Calculated properties

DFT (PBE) predicts that CsIF6 (Fm-3m) has a cell volume per atom of 32.4 A^3/atom.